Ru (space group P63/mmc), cleavage through a sheet of Cu on Ru sites in the (0001) plane, 5.26 Cu per nm² or 1 per 3 primitive cells of the plane, neutral cell, cut between atomic planes 2.13 Å apart
functional: PBEsol on rescaled r2SCAN geometries
remark: the same calculation in r2SCAN missed its lab check
change in relaxed ideal work of fracture per Cu atom (energy at the new surface minus that in the bulk, negative if embrittling): -0.91 eV
change in relaxed work of separation ΔW_sep/W_sep,0 relative to the pure crystal: -12.6 %